With PET-OMAD-S+D3(BJ) (machine-learned potential), we obtain for a two-dimensional (2D) nanosheet of Mo2TeS3 [Cm] (2-layer) a cleavage energy E_cl of 0.94 J/m^2. With rSCAN, we obtain for ScInGa2O6 [R3] (remark: doubtful: it includes the strain energy of another functional's geometry) a mixing energy relative to ScIn3O6 and ScGa3O6 in the R3 structure of 9.745 meV per atom. Calculations on the (100) surface of SiGeO4 [P21] (4.4 Å film) with DFT (PBEsol) yield an ionisation energy of 8.38 eV. With DFT (PBEsol), we obtain for CuPt-ordered Ga2AsSb(11-20) (6.3-Å-thick slab) a specific surface energy of 0.61 J/m^2.